DFT results

r2SCAN meta-GGA run on Fe3Si (iron silicide) (space group Pm-3n, no. 223), (321) surface finished: specific surface energy = 2.25 J/m²
r2SCAN+rVV10 run on β-Mg3As2 (space group P-3m1, no. 164), (0001) surface finished: specific surface energy = 0.80 J/m²
r2SCAN meta-GGA run on intermetallic Hf2TiIr3Zn3 (space group Cmcm, no. 63), (131) surface finished: specific surface energy = 1.91 J/m²
r2SCAN+rVV10 run on monoclinic LaS2, (100) surface finished: specific surface energy = 0.74 J/m²
r2SCAN+rVV10 run on Bi4GeSe7 (space group P-3m1, no. 164), (0001) surface finished: specific surface energy = 0.15 J/m²
r2SCAN meta-GGA run on MnFeNi2B4 (manganese iron nickel boride) (space group Imm2, no. 44), (001) surface finished: specific surface energy = 2.06 J/m²
r2SCAN meta-GGA run on Cs2WO4 (cesium tungsten oxide) (space group Pnma, no. 62), (101) surface finished: specific surface energy = 0.21 J/m²
DFT-LDA run on AcSn3 (space group Pm-3m), (110) surface finished: specific surface energy = 0.79 J/m²
r2SCAN meta-GGA run on Sc5TiB8O2 (space group P2/m, no. 10), (101) surface finished: specific surface energy = 2.20 J/m²
r2SCAN meta-GGA run on Cs2LiTaO4 (space group Fddd), (001) surface finished: specific surface energy = 0.17 J/m²
DFT (PBEsol) run on Ag3In8Ga (space group C2), (001) surface finished: specific surface energy = 0.68 J/m²
r2SCAN meta-GGA run on HfMnNi4Ga2 (space group R-3m), (0001) surface (remark: perhaps lowered by a distortion) finished: specific surface energy = 1.77 J/m²
r2SCAN meta-GGA run on PdSiSe (space group Pca21), (010) surface finished: specific surface energy = 0.49 J/m²
r2SCAN meta-GGA run on ZnSc8Hf6N15 (zinc scandium hafnium nitride) (space group C2/m, no. 12), (10-2) surface finished: specific surface energy = 1.47 J/m²
DFT (PBEsol) run on intermetallic Ir2Cu3 (space group R-3m, no. 166), (01-18) surface finished: specific surface energy = 2.18 J/m²
r2SCAN meta-GGA run on Cu4Se5S (space group Pmmn, no. 59), (021) surface finished: specific surface energy = 0.31 J/m²
r2SCAN meta-GGA run on Be2GaF7 (space group R-3), (0001) surface finished: specific surface energy = 0.73 J/m²
r2SCAN meta-GGA run on Y2C3 (space group I-43d), (321) surface finished: specific surface energy = 1.28 J/m²
r2SCAN meta-GGA run on PbTbF5 (space group P3m1), (10-11) surface (remark: perhaps lowered by a distortion) finished: specific surface energy = 0.30 J/m²
r2SCAN meta-GGA run on intermetallic In4Bi3 (space group I-43d, no. 220), (110) surface finished: specific surface energy = 0.36 J/m²
r2SCAN+rVV10 run on YC (yttrium carbide) (space group C2/m, no. 12), (001) surface finished: specific surface energy = 0.96 J/m²
r2SCAN meta-GGA run on SrOs3RhB4 (strontium osmium rhodium boride) (space group Pc, no. 7), (10-1) surface finished: specific surface energy = 1.77 J/m²
r2SCAN meta-GGA run on intermetallic MnFe8Rh3 (space group Pmmm, no. 47), (010) surface finished: specific surface energy = 2.30 J/m²
r2SCAN meta-GGA run on Zr4CN3 (space group P-3m1, no. 164), (01-12) surface finished: specific surface energy = 2.17 J/m²